DFT results

Compound & Case & Method & Remark & Vacuum level (VL) offset of the +P face with respect to the −P face [eV] \\
\hline
Pca2_1 Hf$_{0.5}$Zr$_{0.5}$O$_{2}$ (101) slab in vacuum (8 cation layers) & polarized along c, alternating planes of hafnium and zirconium, 1 oxygen per 37 Å² of each face exchanged one-to-one for NH & r²SCAN+rVV10 & not checked against measurements; it may have no barrier to the lower form; sensitive to the arrangement of H; only metastable & -1.60 \\
Pca2_1 HfO$_{2}$ (101) slab in vacuum (8 cation layers) & polar axis [001], H$_{2}$O-covered surfaces (4 H$_{2}$O/36 Å² each) & r²SCAN+rVV10 & not checked against measurements; it may have no barrier to the lower form; some molecules are loosely bound and turn easily; sensitive to the arrangement of H; only metastable & -1.37 \\